First-principles data

* amorphous InGaZnO4 cooled from the melt at 3 K/ps, O atom (bonded to 2 In and 1 Ga; 2.95 Å from the defect) at an O vacancy (charge +2; the missing O was bonded to 1 In, 2 Ga and 1 Zn; nearest metals In at 2.2 Å, Zn at 2.4 Å, Ga at 2.5 Å, Ga at 2.8 Å and In at 3.1 Å): DFT (r2SCAN) (remark: such values missed their lab check; a learned potential made the glass) ¹⁷O NMR quadrupolar coupling parameter C_Q 2.82 MHz, quadrupolar asymmetry parameter η_Q 0.36